Simulation summary

With r2SCAN, we obtain for a Zn atom (bonded to 4 O at 1.91 to 2.30 Å) in amorphous Ga-Zn oxide (Ga:Zn = 1:5) (defect-free, quenched sample 7) (remark: such values missed their lab check; a learned potential made the glass) a ⁶⁷Zn quadrupole coupling constant (C_Q) of 27.4 MHz and an EFG asymmetry parameter η of 0.79.